Calculated properties

When an inhibitor layer of phenylphosphonic acid (bound by PhPO3H2 + OH* → PC6H6O3* + H2O) on a-SiO2 (4.1 OH/nm²) (A = 1.45 nm² per cell) is calculated with rev-vdW-DF2//r2SCAN+rVV10 (remark: r2SCAN+rVV10 missed its lab check on layers' densities and losses; one patch of a glass that a learned potential made; the slab has a lower form), the reaction energy per additional molecule on increasing the coverage from 0 to 0.7 nm⁻² is -0.91 eV, the reaction energy per additional molecule on increasing the coverage from 0.7 to 1.4 nm⁻² is -0.62 eV, the reaction energy per additional molecule on increasing the coverage from 1.4 to 2.1 nm⁻² is -1.30 eV, the reaction energy per additional molecule on increasing the coverage from 2.1 to 2.8 nm⁻² is -0.31 eV, the reaction energy per additional molecule on increasing the coverage from 2.8 to 3.4 nm⁻² is -0.10 eV and the reaction energy per additional molecule on increasing the coverage from 3.4 to 4.1 nm⁻² is 0.06 eV. When an inhibitor layer of aniline (bound by aniline → C6H6N* + H*) on bare amorphous Al2O3 (1.11 nm² cell) is calculated with optB88-vdW//r2SCAN+rVV10 (remark: r2SCAN+rVV10 missed its lab check on layers' densities and losses; one patch of a glass that a learned potential made), the reaction energy per additional molecule on increasing the coverage from 0 to 0.9 nm⁻² is -1.91 eV, the reaction energy per additional molecule on increasing the coverage from 0.9 to 1.8 nm⁻² is -1.39 eV, the reaction energy per additional molecule on increasing the coverage from 1.8 to 2.7 nm⁻² is -1.46 eV and the reaction energy per additional molecule on increasing the coverage from 2.7 to 3.6 nm⁻² is -0.92 eV. We ran r2SCAN+rVV10 on rev-vdW-DF2 geometries on an ordered monolayer of the thiol C2H6S (R-SH → RS* + ½ H2, R = ethyl) on clean TiN(100) surface (remark: not checked against measurements; a small difference, which magnifies errors) and found that its grafting energy per additional molecule between grafting densities of 3.20 and 3.74 nm⁻² (negative = favourable) is -1.3 eV and its grafting energy per additional molecule between grafting densities of 3.74 and 4.48 nm⁻² (negative = favourable) is -1.4 eV. We ran r2SCAN+rVV10 on an inhibitor layer of methanesulfonic acid (bound by MeSO3H → CH3SO3* + ½ H2) on bare Ru(0001) surface (A = 1.57 nm² per cell) (remark: this method missed its lab check on layers' densities and losses) and found that its reaction energy per additional molecule on increasing the coverage from 3.8 to 4.4 nm⁻² is -2.24 eV, its reaction energy per additional molecule on increasing the coverage from 4.4 to 5.1 nm⁻² is -2.19 eV, its reaction energy per additional molecule on increasing the coverage from 5.1 to 5.7 nm⁻² is -1.25 eV and its reaction energy per additional molecule on increasing the coverage from 5.7 to 6.3 nm⁻² is 0.96 eV. When an ordered monolayer of the carboxylic acid C9H18O2 (R-COOH → RCOO* + ½ H2, R = octyl) on pristine Cu(100) is calculated with rev-vdW-DF2 (remark: not checked against measurements; a small difference, which magnifies errors), the grafting energy per additional molecule between grafting densities of 3.94 and 4.51 nm⁻² (negative = favourable) is -1.6 eV and the grafting energy per additional molecule between grafting densities of 4.51 and 5.26 nm⁻² (negative = favourable) is -1.4 eV. When an inhibitor layer of imidazole (bound by imidazole → C3H3N2* + ½ H2) on bare W(110) surface (A = 1.48 nm² per cell) is calculated with optB88-vdW//r2SCAN+rVV10 (remark: r2SCAN+rVV10 missed its lab check on layers' densities and losses), the reaction energy per additional molecule on increasing the coverage from 0 to 0.7 nm⁻² is -2.07 eV, the reaction energy per additional molecule on increasing the coverage from 0.7 to 1.3 nm⁻² is -2.03 eV, the reaction energy per additional molecule on increasing the coverage from 1.3 to 2 nm⁻² is -1.99 eV, the reaction energy per additional molecule on increasing the coverage from 2 to 2.7 nm⁻² is -2.01 eV, the reaction energy per additional molecule on increasing the coverage from 2.7 to 3.4 nm⁻² is -1.82 eV and the reaction energy per additional molecule on increasing the coverage from 3.4 to 4 nm⁻² is -1.74 eV. When an inhibitor layer of pinacolborane (bound by HBpin + H* → BC6H12O2* + H2) on a-HfO2 (6.7 OH/nm²) (A = 1.19 nm² per cell) is calculated with HSE06-D3(BJ)//r2SCAN+rVV10 (remark: r2SCAN+rVV10 missed its lab check on layers' densities and losses; one patch of a glass that a learned potential made; sensitive to the site; the full layer is bonded otherwise than a lone molecule), the reaction energy per additional molecule on increasing the coverage from 2.5 to 3.3 nm⁻² is -1.00 eV and the reaction energy per additional molecule on increasing the coverage from 3.3 to 4.2 nm⁻² is 1.48 eV.